An N atom (in C6H18N3Ti; bonded to 2 C and Ti; one of 3 alike) of the adsorbed product of the step O-H* + Ti(NMe2)4 → O-Ti(NMe2)3* + HNMe2 on OH-terminated 4H-SiC(0001) (one OH per surface Si atom) (coverage 1.02 × 10¹⁴ cm⁻²) was studied in r2SCAN+rVV10 (remark: an idealized termination; the product may have lower forms), where its N-C bond distance equals 1.45 angstrom, its N-Ti bond distance equals 1.92 angstrom and its vertical distance above the highest heavy atom of the adsorbate-free surface equals 2.6 angstrom.
Within r2SCAN+rVV10, an N atom (in C6H18AlN3; bonded to 2 C and Al; one of 2 alike) of reacted Al(NMe2)3 (inserted into a surface Ge-Si bond) on Si0.5Ge0.5(100)-(2×1), with one H on each dimer atom (coverage 0.82 per nm²) (remark: one random arrangement of the alloy; other products may be lower) is found to have a N-C bond distance of 1.44 angstrom, a N-Al bond distance of 1.81 angstrom and a vertical distance above the highest heavy atom of the adsorbate-free surface of 3.6 angstrom.
Within r2SCAN+rVV10, an N atom (bonded to 2 C and Ti; one of 3 alike) of intact adsorbed Ti(NMe2)4 on F-terminated Si(100)-(2×1) (one F per dimer atom) (coverage 0.85 × 10¹⁴ cm⁻²) (remark: partly dissociated, with a bond stretched by over 18%; at best metastable, as a reacted form is lower) is found to have a N-C bond distance of 1.45 angstrom, a N-Ti bond distance of 1.91 angstrom and a vertical distance above the highest heavy atom of the adsorbate-free surface of 3.2 angstrom.
An N atom (in C2H6HfN; bonded to 2 C and Hf) of the adsorbed product of the step O-H* + (O)2Hf(NMe2)2* → (O)3Hf(NMe2)* + HNMe2 (earlier: Hf(NMe2)4 binds at O-H and loses NMe2 as HNMe2, then the grafted group loses NMe2 as HNMe2 to another O-H) on (001)-oriented monoclinic HfO2 after surface hydroxylation (7.6 × 10¹⁴ OH/cm² in bridging sites) (coverage 0.95 × 10¹⁴ cm⁻²) was studied in r2SCAN+rVV10 (remark: the product may have lower forms), where its N-C bond distance equals 1.45 angstrom, its N-Hf bond distance equals 2.03 angstrom and its vertical distance above the highest heavy atom of the adsorbate-free surface equals 2.8 angstrom.